Simulation summary

## HI* on Mo(110) at an acac precoverage of 2.3 nm⁻², 1.75 nm² cell, acac: acetylacetonate
optB88-vdW//rev-vdW-DF2 results
remark: the same calculation in rev-vdW-DF2 missed its lab check on clean surfaces; an adsorbed state may be short-lived; the layer has a lower arrangement that the search missed; the clean surface's cell may differ in width
weakening of adsorption relative to the clean surface (positive if weaker): 0.38 eV

## amorphous Si3N4 with 4.3 NH2 and 4.3 NH per nm², band of the rock of CH3 bonded to N (the 3rd highest in wavenumber of 4 such; 3 modes per cell) at the reacting site after the step N-H* + Hf(NMe2)4 → N-Hf(NMe2)3* + HNMe2, 1.2 nm² cell
r2SCAN+rVV10 results
remark: not checked against measurements; one small patch, and a learned potential made the glass; the product may have lower forms
surface-normal component of the infrared intensity per cell: 0.6 km/mol

## the reaction Ru(PhEt)(chd)* → Ru(chd)* + PhEt* on Ru(10-15) precovered with 1.2 PhEt per nm², 1.69 nm² cell, PhEt: ethylbenzene, chd: 1,3-cyclohexadiene
optB88-vdW//rev-vdW-DF2 results
remark: the same calculation in rev-vdW-DF2 missed its lab check on clean surfaces' barriers; the saddle has no imaginary mode on a rigid slab
Ea,app (from the gas-phase reactant): -4.77 eV

## ordered Ga0.5Al0.5Sb (P-4m2), copper on the aluminum site, chemically ordered alloy
r2SCAN+rVV10 results
remark: the spin is unsure
no. of unpaired e⁻ (charge -1): 1
no. of unpaired e⁻ (charge -2): 0.0
local magnetic moment on the Cu atom in charge state -1, within its PAW sphere: 0.09 μB